First-principles data

Q: What does PBEsol give for Na$_{2}$LiTlI$_{4}$ (Cmmm) ((010) in-plane biaxial strain of +1%, no out-of-plane cell relaxation)?
A: The minimum optical phonon frequency ω$_{min}$ at the Γ point (imaginary modes negative) is 31.53 cm-1, the orientationally averaged electronic relative permittivity ε$_{r}$,∞ is 4.364 and the n$_{∞}$ (orientational average) is 2.089.

Q: What does r2SCAN+D4 give for CdAsO2Cl (P21/m) (remark: without LO-TO splitting)?
A: The highest phonon wavenumber at q = 0 (without LO–TO splitting) is 674 cm-1.

Q: What does HSE06 give for Nb2AuC (R-3m) (+1.5% biaxial strain in the (10-10) plane)?
A: The minimum optical phonon frequency ω$_{min}$ at the Γ point (imaginary modes negative) is 70.13 cm-1.

Q: What does PBEsol give for In$_{5}$AlN$_{6}$ (P31m) (remark: without LO-TO splitting)?
A: The highest phonon wavenumber at q = 0 (without LO–TO splitting) is 655 cm-1.

Task: estimate the r2SCAN+SOC result for Al$_{2}$B$_{3}$P$_{4}$Sb (R3m).
Answer: directionally averaged hole effective mass (harmonic mean) 0.328 m_e

Task: estimate the r2SCAN+SOC result for NbRu$_{5}$Si$_{4}$ (P4/mmm) (remark: doubtful).
Answer: DOS within ~0.2 eV of E$_{F}$ 0.318 states/eV per atom

Task: estimate the HSE06 result for CoMnO3 (R-3).
Answer: ΔH$_{f}$ -1.67 eV atom⁻¹

Task: estimate the PBEsol result for CaPb3Ga4O10 (P1).
Answer: computed minimum direct energy gap 1.391 eV